Simulation summary

crystal, symmetry, case, functional, remark, result
SnI2, C2/m, electrons, HSE06 + SOC, -, thermopower at 900 K for a doping level of 1e+18 cm⁻³ -613 μV K⁻¹; thermopower at 900 K for a doping level of 1e+19 cm⁻³ -417 μV K⁻¹; thermopower at 900 K for a doping level of 1e+20 cm⁻³ -236 μV K⁻¹; thermopower at 900 K for a doping level of 1e+21 cm⁻³ -80 μV K⁻¹
Ba2MgB2S6, C2/m, mobile electrons, r2SCAN + SOC, -, thermopower at 900 K for a doping level of 1e+18 cm⁻³ -659 μV K⁻¹; thermopower at 900 K for a doping level of 1e+19 cm⁻³ -461 μV K⁻¹; thermopower at 900 K for a doping level of 1e+20 cm⁻³ -265 μV K⁻¹; thermopower at 900 K for a doping level of 1e+21 cm⁻³ -88 μV K⁻¹
Ba3BiN, P63/mmc, holes, r2SCAN + SOC, "The undoped crystal's own electrons and holes change the coefficient by 10 μV/K or more up to 10¹⁸ per cm³ at 900 K, and the second set's often at heavier doping and lower temperature too. Those values hang on the gap, and on giving electrons and holes the same relaxation time. r2SCAN usually makes a gap too narrow. HSE06 gives these bands a gap of 0.99 eV", thermopower at 900 K for a doping level of 1e+18 cm⁻³ 388 μV K⁻¹; thermopower at 900 K for a doping level of 1e+19 cm⁻³ 354 μV K⁻¹; thermopower at 900 K for a doping level of 1e+20 cm⁻³ 183 μV K⁻¹; thermopower at 900 K for a doping level of 1e+21 cm⁻³ 83 μV K⁻¹
Sr2SnSe3, Immm, holes, HSE06 + SOC, -, thermopower at 900 K for a doping level of 1e+18 cm⁻³ 702 μV K⁻¹; thermopower at 900 K for a doping level of 1e+19 cm⁻³ 504 μV K⁻¹; thermopower at 900 K for a doping level of 1e+20 cm⁻³ 305 μV K⁻¹; thermopower at 900 K for a doping level of 1e+21 cm⁻³ 97 μV K⁻¹
CsCu3O2, P-3m1, mobile electrons, r2SCAN + SOC, -, thermopower at 900 K for a doping level of 1e+18 cm⁻³ -733 μV K⁻¹; thermopower at 900 K for a doping level of 1e+19 cm⁻³ -535 μV K⁻¹; thermopower at 900 K for a doping level of 1e+20 cm⁻³ -339 μV K⁻¹; thermopower at 900 K for a doping level of 1e+21 cm⁻³ -154 μV K⁻¹
BaAsSe2, C2, mobile electrons, HSE06 + SOC, -, thermopower at 900 K for a doping level of 1e+18 cm⁻³ -614 μV K⁻¹; thermopower at 900 K for a doping level of 1e+19 cm⁻³ -416 μV K⁻¹; thermopower at 900 K for a doping level of 1e+20 cm⁻³ -227 μV K⁻¹; thermopower at 900 K for a doping level of 1e+21 cm⁻³ -80 μV K⁻¹
K2B12H12 (potassium dodecahydro-closo-dodecaborate), Fm-3, mobile electrons, HSE06 + SOC, -, thermopower at 900 K for a doping level of 1e+18 cm⁻³ -567 μV K⁻¹; thermopower at 900 K for a doping level of 1e+19 cm⁻³ -370 μV K⁻¹; thermopower at 900 K for a doping level of 1e+20 cm⁻³ -184 μV K⁻¹
LiN3, C2/m, electrons, r2SCAN + SOC, -, thermopower at 900 K for a doping level of 1e+18 cm⁻³ -800 μV K⁻¹; thermopower at 900 K for a doping level of 1e+19 cm⁻³ -602 μV K⁻¹; thermopower at 900 K for a doping level of 1e+20 cm⁻³ -406 μV K⁻¹; thermopower at 900 K for a doping level of 1e+21 cm⁻³ -224 μV K⁻¹